Calculated properties

otherwise H-terminated 4H-SiC(000-1) with bilayer steps, reaction SiCl2(g) → SiCl2* (addition to dangling bonds; the Si atom bridges the two sites) at an atom of a step's edge and the lower terrace's nearest (bare Si and bare C), 2.62 nm² supercell | RPBE//r²SCAN+rVV10 (remark: not checked against measurements; one of the step's bonds has already formed) | ΔE$_{ads}$ before reaction (negative if bound) -0.73 eV
a-SiO$_2$ surface, OH coverage 4.1 nm⁻², etch step (*O)3Si(OH) + HF(g) → (*O)2SiF(OH) + *OH (HF breaking the Si-O back bond, with a neighbouring group of the surface as the proton's relay), initial first coordination shell of one Si: four O neighbors at 1.59, 1.61, 1.64, 1.65 Å, in-plane cell area 1.45 nm² | ωB97M-V//r²SCAN+rVV10 (remark: not checked against measurements; one patch of a glass that a learned potential made; one site of one small amorphous model; the surface is metastable, as it has a lower form) | adsorption energy of the reactant in the initial state, negative when bound -0.70 eV | reaction energy referenced to the separated reactants -1.27 eV | best-site reaction energy, ΔE$_r$, with the separated reactants as the zero of energy -1.39 eV
surface-fluorinated α-Al$_2$O$_3$(0001), 15.3 F nm⁻², ligand transfer F* + BCl3 → Cl* + BFCl2, which hands Cl to a top Al atom (originally bonded to 3 O and 3 F; already with 2 Cl in place of as many F), 1.37 nm² supercell | ωB97M-V//r²SCAN+rVV10 (remark: not checked against measurements) | adsorption energy of the reactant in the initial state, negative when bound -0.36 eV
bare (10-10) surface of AlN, etch step *NH + HCl(g) → Cl (on 1 Al) + *NH-H (HCl splitting its H-Cl bond; once the site has reacted with 1 HCl), cell area 0.93 nm² | RPBE//r²SCAN+rVV10 (remark: not checked against measurements) | energy of adsorption before reaction (negative = favourable) -0.17 eV | ΔE$_{rxn}$ from isolated reactants to product -1.71 eV
H-covered Ge(001)-2×1, reaction SiH2Cl2(g) + H* → SiHCl2* + H2(g) (exchange with a surface group; the two bonds swap partners) at a surface Ge atom, 2.56 nm² cell | RPBE//r²SCAN+rVV10 (remark: not checked against measurements) | ΔE$_{ads}$ before reaction (negative if bound) 0.24 eV | energy of the separated products relative to the separated reactants 0.05 eV | reaction energy excluding product desorption (separated reactants to adsorbed products) 0.16 eV | product desorption energy -0.11 eV
otherwise H-passivated Si(110) surface, reaction Si3H8(g) → SiH(SiH3)2* + H* (dissociative adsorption) at two top atoms that surface each other across a trough (bare Si and bare Si), 1.25 nm² supercell | RPBE//r²SCAN+rVV10 (remark: not checked against measurements) | ΔE$_{ads}$ before reaction (negative if bound) 0.40 eV | energy of reaction, from isolated reactants to product -1.70 eV
NH$_2$/NH-terminated β-Si$_3$N$_4$(0001) (6.0 NH$_2$ nm⁻², 6.0 NH nm⁻²), reaction N-H* + Si2Cl6 → N-SiCl3* + SiHCl3 (first ligand exchange; SiCl3 = trichlorosilyl), 1.50 nm² supercell | ωB97M-V//r²SCAN+rVV10 (remark: not checked against measurements; other bonds change too) | ΔE$_{ads}$ before reaction (negative if bound) -0.96 eV
Cl-covered Si(001)-2×1, reaction SiCl2(g) + Cl* → SiCl3* (insertion in a surface bond) at a surface Ge atom next to Si, 2.36 nm² cell | HSE06-D3(BJ)//r²SCAN+rVV10 (remark: not checked against measurements) | ΔE$_{ads}$ before reaction (negative if bound) -0.42 eV | energy of reaction, from isolated reactants to product -2.10 eV